{"compound": "hexagonal LiZnSb", "space_group": "P63mc", "method": "r2SCAN+rVV10", "density [g/cm³]": 5.39, "energy above competing phases [meV/atom]": -52, "cohesive energy [eV/atom]": 2.47, "measured": "density 5.222 g/cm³ (GaGeLi type)"}
{"compound": "RuRe2O6", "space_group": "No. 150", "method": "r²SCAN", "density [g/cm³]": 10.13, "energy above competing phases [meV/atom]": 62, "cohesive energy [eV/atom]": 5.78, "states at Fermi level [per eV per atom]": 0.31}